DFT results

When Ag4Au3Zn [Immm] is calculated with r2SCAN, the interband ε2 (3 eV) is 3.7 and the interband ε2 (5 eV) is 4.0.
When Mn2Ni4GaAl [No. 123] is calculated with r2SCAN, the interband ε2 (3 eV) is 9.0 and the interband ε2 (5 eV) is 7.4.
We ran r2SCAN on La2Pd4InSi3 [P-4m2] and found that its interband ε2 (3 eV) is 6.4 and its interband ε2 (5 eV) is 7.4.
When hexagonal ZrO is calculated with r2SCAN, the interband ε2 (3 eV) is 17 and the interband ε2 (5 eV) is 5.2.